Simulation summary

| compound | space group | case | method | remark | result |
|---|---|---|---|---|---|
| tungsten disilicide | I4/mmm | Si vacancy defect | LAK + defect scattering theory | not checked against measurements; only the initial slope, as a whole at.% may add far less; may not be converged with the cell's size | residual resistivity in the dilute limit (averaged over directions) 155 μΩ cm per at.% |
| wurtzite aluminum nitride | P6_3mc | Al antisite on the N site, charge +1, spin 3/2, about C3v symmetry, nucleus: N with 4 Al at 1.86 to 1.91 Å, 3.19 Å from the atom with the most spin, mean of 6 alike | PBEsol on HSE06 geometries | the sign means little, as η is near 1 | quadrupole coupling eQVzz/h of ¹⁴N -0.31 MHz |
| diamond-cubic Ge | Fd-3m | interstitial Zn, net spin 1 μB at charge +1 and 0 μB at charge 0 | DFT (r2SCAN) | such energies were too low in their lab check | vertical emission energy if radiative (electron capture at charge +1) 0.25 eV; vertical photoionization energy (electron release from charge 0) 0.27 eV; vertical emission energy if radiative (hole capture at charge 0) 0.18 eV; vertical photoionization energy (hole release from charge +1) 0.20 eV |
| amorphous In-Ga-Zn oxide (In:Ga:Zn = 4:2:3) | - | In atom (bonded to 5 O; 3.39 Å from the defect) at interstitial H (charge +1; as a hydroxyl; nearest metals Zn at 2.4 Å, In at 2.4 Å, In at 2.7 Å, In at 2.8 Å and In at 3.0 Å) | HSE06 on r²SCAN geometries | such values missed their lab check, which had only other elements; a learned potential made the glass | quadrupole coupling C_Q of ¹¹⁵In -101 MHz |
| splitting of a free CF3Cl molecule into neutral CF3 and Cl fragments | - | - | CCSD(T)//ωB97X-D3(BJ) | not checked against measurements | bond dissociation energy at 0 K 3.68 eV |
| amorphous TiO2 with 4.1 OH/nm² | - | reaction O-H* + MoO2Cl2 → O-MoO2Cl* + HCl at a full inhibitor layer of ethanol (bound by EtOH + OH* → C2H5O* + H2O; 4.1 per nm²), less one molecule per cell,, in-plane cell area 1.46 nm² | HSE06-D3(BJ)//r²SCAN+rVV10 | not checked against measurements; from a constrained structure, not a true saddle; one patch of a glass that a learned potential made; the products lie above the transition state | transition-state energy (relative to the separated reactants) -0.35 eV; shift of the transition-state energy by the inhibitor (inhibited less uninhibited surface, each at its best site) 0.71 eV |
| amorphous SiO2 with 4.1 OH/nm² | - | reaction [CH3O3S]* + Hf(NMe2)4 → NMe2* + [CH3O3S]Hf(NMe2)3 (Hf(NMe2)4 = tetrakis(dimethylamido)hafnium) at a full inhibitor layer of methanesulfonic acid (bound by MeSO3H + OH* → CH3SO3* + H2O; 3.4 per nm²), less one molecule per cell,, in-plane cell area 1.45 nm² | rev-vdW-DF2//r²SCAN+rVV10 | not checked against measurements; a higher saddle may lie on the way; an unconfirmed saddle; one patch of a glass that a learned potential made; the slab has a lower form | transition-state energy (relative to the separated reactants) -0.29 eV; activation barrier (from the adsorbed state) 0.37 eV |
| the gas-phase ligand exchange Cu(dmap)2 + SiH2Cl2 → Cu(dmap)Cl + SiH2ClOCH(CH2N(CH3)2)(CH3) | - | dmap: 1-dimethylamino-2-propoxide | ωB97X-D3(BJ) | - | Cu-O distance (reacting bond in the first reactant) 1.88 Å; Cu-O Mayer bond order (reacting bond in the first reactant) 1.17; Hirshfeld charge on the Cu in the first reactant 0.57 e; Si-Cl distance (reacting bond in the second reactant) 2.04 Å; Si-Cl Mayer bond order (reacting bond in the second reactant) 1.18; Hirshfeld charge on the Si in the second reactant 0.35 e |